an O vacancy with 2 N in place of 2 O beside it near the interface of amorphous SiO<sub>2</sub> on amorphous InGaZnO<sub>4</sub> (in the amorphous SiO<sub>2</sub>, 0.3 Å away from interface 1) was studied in HSE06 (remark: one site in one model; a metastable level; involves a charge at which two N have bonded as N2 or its anion; the defect moves or rebonds away from this site; includes a wider rearrangement of the stack; this method missed its lab check), where its E<sub>t</sub> − E<sub>v</sub> (+2/+1), a-InGaZnO<sub>4</sub> equals 2.18 eV.